Relaxed structures from a DFT study of the etch step (*Cl)(*SbCl)GaCl2 → the surface without it + GaCl3(g) (GaCl3 leaving; once the site has reacted with 3 Cl2) on bare GaSb(110)

They can include metastable forms and reference structures, such as a clean host or a free molecule. Learned potentials proposed many of the starting structures, and made any amorphous part.

A slab (Cl2Ga30Sb30), relaxed in r2SCAN+rVV10 with the first 24 atoms held:
62
Lattice="12.9496 0 0 0 12.209 0 0 0 22.5" pbc="T T F"
Sb 2.157 4.775 6.002
Sb 6.475 4.777 6
Sb 10.793 4.775 6.002
Sb 2.159 10.876 6
Sb 6.475 10.875 6
Sb 10.791 10.876 6
Ga 0 3.484 6.759
Ga 4.317 3.487 6.758
Ga 8.633 3.487 6.758
Ga 0 9.585 6.756
Ga 4.316 9.586 6.758
Ga 8.633 9.586 6.758
Sb 0 1.48 8.437
Sb 4.318 1.482 8.436
Sb 8.632 1.482 8.436
Ga 2.156 6.043 8.356
Ga 6.475 6.041 8.355
Ga 10.794 6.043 8.356
Sb 0 7.59 8.443
Sb 4.316 7.584 8.438
Sb 8.634 7.584 8.438
Ga 2.16 12.147 8.351
Ga 6.475 12.145 8.352
Ga 10.789 12.147 8.351
Sb 6.468 4.538 10.527
Ga 0.009 3.021 10.6
Ga 4.294 3.021 10.591
Ga 8.647 3.03 10.581
Sb 2.156 4.577 10.588
Sb 10.801 4.568 10.588
Ga 0.004 9.136 10.596
Ga 4.31 9.149 10.593
Ga 8.634 9.148 10.591
Sb 2.154 10.696 10.595
Sb 6.473 10.698 10.607
Sb 10.8 10.683 10.583
Ga 6.454 6.109 12.643
Sb 8.645 1.447 12.716
Sb 0.008 7.567 12.737
Sb 4.282 7.597 12.749
Sb 8.64 7.578 12.737
Sb 0.018 1.489 12.769
Sb 4.316 1.535 12.761
Ga 2.154 5.998 12.846
Ga 10.796 6.032 12.816
Ga 2.188 12.149 12.842
Ga 10.821 12.127 12.826
Ga 6.436 12.152 12.865
Ga 8.845 3.407 14.419
Ga 0.007 9.577 14.41
Ga 8.61 9.572 14.428
Ga 0.021 3.491 14.467
Ga 4.318 9.593 14.452
Sb 6.419 4.431 14.7
Ga 4.037 3.067 14.912
Sb 2.127 4.836 15.233
Sb 10.838 4.832 15.23
Sb 10.787 10.849 15.168
Sb 2.147 10.876 15.193
Sb 6.478 10.88 15.208
Cl 6.659 6.12 16.375
Cl 4.266 1.751 16.649

A slab (Cl2Ga30Sb30), relaxed in r2SCAN+rVV10 with the first 24 atoms held:
62
Lattice="12.9496 0 0 0 12.209 0 0 0 25" pbc="T T F"
Sb 2.157 4.775 6.002
Sb 6.475 4.777 6
Sb 10.793 4.775 6.002
Sb 2.159 10.876 6
Sb 6.475 10.875 6.001
Sb 10.791 10.876 6
Ga 0 3.484 6.759
Ga 4.317 3.487 6.758
Ga 8.633 3.487 6.758
Ga 0 9.585 6.756
Ga 4.316 9.586 6.758
Ga 8.633 9.586 6.758
Sb 0 1.48 8.437
Sb 4.318 1.482 8.436
Sb 8.632 1.482 8.436
Ga 2.156 6.043 8.356
Ga 6.475 6.041 8.355
Ga 10.794 6.043 8.356
Sb 0 7.59 8.443
Sb 4.316 7.584 8.438
Sb 8.634 7.584 8.438
Ga 2.16 12.147 8.351
Ga 6.475 12.145 8.352
Ga 10.789 12.147 8.351
Sb 6.467 4.536 10.526
Ga 0.008 3.02 10.601
Ga 4.293 3.02 10.591
Ga 8.647 3.028 10.582
Sb 2.155 4.577 10.588
Sb 10.801 4.567 10.589
Ga 0.004 9.136 10.597
Ga 4.311 9.148 10.594
Ga 8.633 9.146 10.593
Sb 2.154 10.695 10.595
Sb 6.473 10.699 10.607
Sb 10.8 10.683 10.583
Ga 6.453 6.104 12.643
Sb 8.644 1.448 12.718
Sb 0.007 7.568 12.738
Sb 4.282 7.594 12.749
Sb 8.638 7.576 12.738
Sb 0.016 1.489 12.77
Sb 4.315 1.535 12.761
Ga 2.152 5.999 12.844
Ga 10.795 6.033 12.815
Ga 2.187 12.15 12.842
Ga 10.82 12.127 12.827
Ga 6.436 12.152 12.866
Ga 8.848 3.408 14.423
Ga 0.005 9.578 14.411
Ga 8.608 9.571 14.427
Ga 0.022 3.493 14.467
Ga 4.317 9.589 14.451
Sb 6.421 4.429 14.702
Ga 4.035 3.067 14.911
Sb 2.127 4.838 15.233
Sb 10.841 4.834 15.231
Sb 10.784 10.848 15.169
Sb 2.147 10.875 15.192
Sb 6.476 10.879 15.208
Cl 6.645 6.121 16.376
Cl 4.263 1.751 16.649

A slab (Cl4Ga30Sb30), relaxed in r2SCAN+rVV10 with the first 24 atoms held:
64
Lattice="12.9496 0 0 0 12.209 0 0 0 25" pbc="T T F"
Sb 2.157 4.775 6.002
Sb 6.475 4.777 6
Sb 10.793 4.775 6.002
Sb 2.159 10.876 6
Sb 6.475 10.875 6.001
Sb 10.791 10.876 6
Ga 0 3.484 6.759
Ga 4.317 3.487 6.758
Ga 8.633 3.487 6.758
Ga 0 9.585 6.756
Ga 4.316 9.586 6.758
Ga 8.633 9.586 6.758
Sb 0 1.48 8.437
Sb 4.318 1.482 8.436
Sb 8.632 1.482 8.436
Ga 2.156 6.043 8.356
Ga 6.475 6.041 8.355
Ga 10.794 6.043 8.356
Sb 0 7.59 8.443
Sb 4.316 7.584 8.438
Sb 8.634 7.584 8.438
Ga 2.16 12.147 8.351
Ga 6.475 12.145 8.352
Ga 10.789 12.147 8.351
Sb 2.192 4.512 10.52
Sb 6.44 4.513 10.52
Ga 8.635 3.025 10.596
Ga 12.947 3.024 10.597
Sb 10.792 4.561 10.592
Ga 0.023 9.149 10.597
Ga 8.61 9.146 10.592
Ga 4.317 9.182 10.569
Sb 2.17 10.738 10.624
Sb 6.465 10.736 10.626
Sb 10.791 10.659 10.572
Ga 4.317 2.907 10.661
Ga 2.197 6.092 12.621
Ga 6.437 6.093 12.621
Sb 0.016 1.4 12.711
Sb 8.618 1.401 12.711
Sb 0.004 7.566 12.734
Sb 4.316 7.644 12.742
Sb 8.631 7.565 12.732
Ga 10.793 6.02 12.819
Ga 10.791 12.068 12.823
Ga 2.328 0.03 12.874
Ga 6.306 0.03 12.877
Sb 4.316 1.803 13.031
Ga 8.841 3.326 14.428
Ga 12.745 3.325 14.428
Ga 0.037 9.552 14.435
Ga 8.594 9.55 14.433
Ga 4.316 9.615 14.485
Sb 2.125 4.574 14.829
Sb 6.512 4.577 14.829
Sb 10.79 10.806 15.175
Sb 2.153 10.897 15.196
Sb 6.48 10.897 15.197
Sb 10.793 4.833 15.27
Cl 1.253 6.367 16.182
Cl 7.383 6.37 16.182
Ga 4.32 3.935 16.291
Cl 4.32 1.839 16.823
Cl 4.317 5.272 17.975

A slab (Cl4Ga30Sb30), relaxed in r2SCAN+rVV10 with the first 24 atoms held:
64
Lattice="12.9496 0 0 0 12.209 0 0 0 25" pbc="T T F"
Sb 2.157 4.775 6.002
Sb 6.475 4.777 6
Sb 10.793 4.775 6.002
Sb 2.159 10.876 6
Sb 6.475 10.875 6.001
Sb 10.791 10.876 6
Ga 0 3.484 6.759
Ga 4.317 3.487 6.758
Ga 8.633 3.487 6.758
Ga 0 9.585 6.756
Ga 4.316 9.586 6.758
Ga 8.633 9.586 6.758
Sb 0 1.48 8.437
Sb 4.318 1.482 8.436
Sb 8.632 1.482 8.436
Ga 2.156 6.043 8.356
Ga 6.475 6.041 8.355
Ga 10.794 6.043 8.356
Sb 0 7.59 8.443
Sb 4.316 7.584 8.438
Sb 8.634 7.584 8.438
Ga 2.16 12.147 8.351
Ga 6.475 12.145 8.352
Ga 10.789 12.147 8.351
Sb 2.131 4.538 10.547
Ga 4.288 3.015 10.606
Ga 8.646 3.005 10.614
Ga 12.943 2.973 10.622
Sb 6.474 4.533 10.602
Sb 10.803 4.54 10.572
Ga 4.343 9.178 10.56
Ga 8.659 9.181 10.558
Ga 12.918 9.164 10.568
Sb 2.143 10.653 10.561
Sb 6.5 10.73 10.594
Sb 10.791 10.754 10.624
Sb 4.348 7.507 12.61
Sb 8.666 7.584 12.64
Sb 4.204 1.449 12.732
Ga 2.161 6.028 12.722
Sb 0.006 7.576 12.665
Ga 6.461 0.086 12.783
Sb 0.037 1.473 12.822
Ga 6.54 5.991 12.835
Ga 10.819 6.029 12.769
Ga 2.131 12.027 12.825
Sb 8.658 1.6 12.873
Ga 10.782 12.162 12.936
Ga 0.2 3.555 14.439
Ga 4.062 9.385 14.361
Ga 12.891 9.502 14.418
Ga 8.93 3.709 14.478
Ga 8.868 9.125 14.749
Sb 6.487 10.441 14.683
Ga 3.647 2.823 14.901
Sb 2.27 4.993 15.135
Sb 11.075 4.917 15.197
Sb 2.079 10.778 15.228
Sb 10.794 10.834 15.252
Sb 6.908 5.16 15.381
Cl 5.844 2.867 15.754
Cl 8.563 7.615 16.387
Cl 2.749 1.633 16.525
Cl 6.341 11.709 16.681

A slab (Cl6Ga30Sb30), relaxed in r2SCAN+rVV10 with the first 24 atoms held:
66
Lattice="12.9496 0 0 0 12.209 0 0 0 25" pbc="T T F"
Sb 2.157 4.775 6.002
Sb 6.475 4.777 6
Sb 10.793 4.775 6.002
Sb 2.159 10.876 6
Sb 6.475 10.875 6.001
Sb 10.791 10.876 6
Ga 0 3.484 6.759
Ga 4.317 3.487 6.758
Ga 8.633 3.487 6.758
Ga 0 9.585 6.756
Ga 4.316 9.586 6.758
Ga 8.633 9.586 6.758
Sb 0 1.48 8.437
Sb 4.318 1.482 8.436
Sb 8.632 1.482 8.436
Ga 2.156 6.043 8.356
Ga 6.475 6.041 8.355
Ga 10.794 6.043 8.356
Sb 0 7.59 8.443
Sb 4.316 7.584 8.438
Sb 8.634 7.584 8.438
Ga 2.16 12.147 8.351
Ga 6.475 12.145 8.352
Ga 10.789 12.147 8.351
Sb 2.165 4.486 10.484
Ga 4.31 2.926 10.649
Ga 8.629 3.017 10.62
Ga 12.926 2.986 10.608
Sb 6.447 4.532 10.599
Sb 10.798 4.548 10.579
Ga 12.946 9.15 10.589
Ga 4.35 9.187 10.559
Ga 8.623 9.186 10.552
Sb 2.161 10.676 10.579
Sb 10.781 10.706 10.606
Sb 6.475 10.781 10.636
Ga 2.262 6.108 12.529
Sb 8.694 7.562 12.617
Sb 12.915 1.347 12.717
Sb 0.061 7.575 12.72
Sb 4.425 7.563 12.668
Ga 6.277 0.239 12.804
Ga 10.867 6.021 12.789
Ga 2.239 12.136 12.799
Sb 8.607 1.577 12.865
Ga 6.578 5.959 12.856
Ga 10.694 12.084 12.908
Sb 4.106 1.77 12.985
Ga 12.942 3.331 14.372
Ga 4.071 9.444 14.431
Ga 8.93 3.657 14.486
Ga 0.01 9.527 14.465
Sb 2.339 4.511 14.702
Ga 8.837 9.117 14.705
Sb 6.493 10.517 14.66
Sb 11.074 4.894 15.238
Sb 10.785 10.794 15.244
Sb 2.105 10.905 15.22
Sb 6.933 5.144 15.425
Cl 5.762 2.807 15.858
Cl 1.482 6.365 16.056
Cl 8.483 7.538 16.306
Ga 3.764 3.536 16.727
Cl 6.446 11.663 16.731
Cl 2.735 1.785 17.423
Cl 4.274 5.048 18.151

A slab (Cl6Ga30Sb30), relaxed in r2SCAN+rVV10 with the first 24 atoms held:
66
Lattice="12.9496 0 0 0 12.209 0 0 0 27.5" pbc="T T F"
Sb 2.157 4.775 6.002
Sb 6.475 4.777 6
Sb 10.793 4.775 6.002
Sb 2.159 10.876 6
Sb 6.475 10.875 6
Sb 10.791 10.876 6
Ga 0 3.484 6.759
Ga 4.317 3.487 6.758
Ga 8.633 3.487 6.758
Ga 0 9.585 6.756
Ga 4.316 9.586 6.758
Ga 8.633 9.586 6.758
Sb 0 1.48 8.437
Sb 4.318 1.482 8.436
Sb 8.632 1.482 8.436
Ga 2.156 6.043 8.356
Ga 6.475 6.041 8.355
Ga 10.794 6.043 8.356
Sb 0 7.59 8.443
Sb 4.316 7.584 8.438
Sb 8.634 7.584 8.438
Ga 2.16 12.147 8.351
Ga 6.475 12.145 8.352
Ga 10.789 12.147 8.351
Sb 2.165 4.486 10.484
Ga 4.31 2.927 10.648
Ga 8.628 3.017 10.62
Ga 12.927 2.985 10.609
Sb 6.447 4.532 10.6
Sb 10.799 4.546 10.577
Ga 12.948 9.148 10.591
Ga 4.353 9.187 10.56
Ga 8.624 9.187 10.551
Sb 2.163 10.675 10.579
Sb 10.782 10.706 10.605
Sb 6.477 10.781 10.636
Ga 2.266 6.106 12.53
Sb 8.698 7.56 12.613
Sb 12.918 1.343 12.716
Sb 0.064 7.574 12.722
Sb 4.428 7.563 12.669
Ga 6.278 0.24 12.805
Ga 10.87 6.02 12.785
Ga 2.244 12.136 12.798
Sb 8.608 1.578 12.866
Ga 6.582 5.958 12.858
Ga 10.695 12.084 12.906
Sb 4.107 1.773 12.986
Ga 12.943 3.328 14.37
Ga 4.07 9.443 14.43
Ga 8.931 3.66 14.486
Ga 0.01 9.526 14.468
Sb 2.343 4.503 14.698
Ga 8.836 9.117 14.699
Sb 6.493 10.518 14.657
Sb 11.077 4.893 15.235
Sb 10.783 10.794 15.244
Sb 2.106 10.905 15.218
Sb 6.932 5.141 15.427
Cl 5.759 2.804 15.859
Cl 1.482 6.36 16.051
Cl 8.481 7.531 16.295
Ga 3.761 3.534 16.731
Cl 6.45 11.663 16.729
Cl 2.728 1.786 17.428
Cl 4.279 5.045 18.152

A slab (Cl3Ga29Sb30), relaxed in r2SCAN+rVV10 with the first 24 atoms held:
62
Lattice="12.9496 0 0 0 12.209 0 0 0 27.5" pbc="T T F"
Sb 2.157 4.775 6.002
Sb 6.475 4.777 6
Sb 10.793 4.775 6.002
Sb 2.159 10.876 6
Sb 6.475 10.875 6
Sb 10.791 10.876 6
Ga 0 3.484 6.759
Ga 4.317 3.487 6.758
Ga 8.633 3.487 6.758
Ga 0 9.585 6.756
Ga 4.316 9.586 6.758
Ga 8.633 9.586 6.758
Sb 0 1.48 8.437
Sb 4.318 1.482 8.436
Sb 8.632 1.482 8.436
Ga 2.156 6.043 8.356
Ga 6.475 6.041 8.355
Ga 10.794 6.043 8.356
Sb 0 7.59 8.443
Sb 4.316 7.584 8.438
Sb 8.634 7.584 8.438
Ga 2.16 12.147 8.351
Ga 6.475 12.145 8.352
Ga 10.789 12.147 8.351
Sb 6.494 4.553 10.52
Sb 6.447 10.623 10.513
Ga 4.347 3.026 10.586
Ga 8.668 3.015 10.589
Ga 12.945 3.006 10.603
Sb 2.158 4.536 10.558
Sb 10.802 4.579 10.596
Ga 4.255 9.126 10.609
Ga 8.607 9.079 10.63
Ga 0.013 9.171 10.601
Sb 10.771 10.646 10.584
Sb 2.179 10.791 10.679
Ga 6.514 0.014 12.591
Sb 8.756 1.372 12.679
Sb 4.227 7.491 12.729
Sb 12.855 7.59 12.722
Sb 12.943 1.511 12.803
Ga 6.354 5.85 12.825
Ga 2.014 6.001 12.755
Ga 10.671 6.04 12.837
Sb 8.478 7.526 12.782
Sb 4.55 1.764 12.899
Ga 10.891 11.997 12.871
Ga 2.279 0.116 12.99
Ga 8.371 3.35 14.322
Ga 12.553 3.557 14.425
Ga 4.102 9.479 14.412
Ga 0.002 9.509 14.492
Sb 5.808 3.883 14.64
Sb 6.52 10.536 14.641
Ga 8.84 9.095 14.903
Sb 1.907 4.667 15.064
Sb 10.403 4.792 15.212
Sb 10.807 10.816 15.258
Sb 2.124 10.901 15.266
Cl 1.005 6.632 16.184
Cl 6.297 12.182 16.355
Cl 8.475 7.812 16.648

A slab (Cl3Ga29Sb30), relaxed in r2SCAN+rVV10 with the first 24 atoms held:
62
Lattice="12.9496 0 0 0 12.209 0 0 0 27.5" pbc="T T F"
Sb 2.157 4.775 6.002
Sb 6.475 4.777 6
Sb 10.793 4.775 6.002
Sb 2.159 10.876 6
Sb 6.475 10.875 6
Sb 10.791 10.876 6
Ga 0 3.484 6.759
Ga 4.317 3.487 6.758
Ga 8.633 3.487 6.758
Ga 0 9.585 6.756
Ga 4.316 9.586 6.758
Ga 8.633 9.586 6.758
Sb 0 1.48 8.437
Sb 4.318 1.482 8.436
Sb 8.632 1.482 8.436
Ga 2.156 6.043 8.356
Ga 6.475 6.041 8.355
Ga 10.794 6.043 8.356
Sb 0 7.59 8.443
Sb 4.316 7.584 8.438
Sb 8.634 7.584 8.438
Ga 2.16 12.147 8.351
Ga 6.475 12.145 8.352
Ga 10.789 12.147 8.351
Sb 2.174 4.508 10.524
Sb 6.446 4.519 10.536
Ga 8.645 3.023 10.601
Ga 12.947 2.994 10.608
Sb 10.806 4.56 10.586
Ga 0.02 9.158 10.592
Ga 4.291 9.163 10.577
Ga 8.636 9.164 10.572
Sb 2.163 10.739 10.624
Sb 6.46 10.696 10.566
Sb 10.8 10.691 10.601
Ga 4.31 2.918 10.676
Ga 6.342 0.153 12.646
Ga 2.13 5.962 12.718
Ga 6.466 5.963 12.75
Sb 4.295 7.522 12.678
Sb 8.622 7.522 12.656
Sb 0.02 7.572 12.713
Sb 0.015 1.468 12.793
Sb 8.647 1.487 12.777
Ga 10.815 6.024 12.816
Ga 2.305 0.049 12.851
Ga 10.796 12.115 12.861
Sb 4.312 1.793 13.061
Ga 8.698 3.534 14.42
Ga 12.867 3.539 14.41
Ga 4.04 9.414 14.447
Ga 8.852 9.366 14.459
Ga 0.035 9.505 14.461
Sb 6.46 10.544 14.627
Sb 2.264 4.586 14.998
Sb 6.366 4.598 15.033
Sb 10.785 4.871 15.235
Sb 2.111 10.928 15.223
Sb 10.837 10.833 15.253
Cl 1.361 6.546 16.16
Cl 7.343 6.552 16.158
Cl 6.507 12.042 16.471
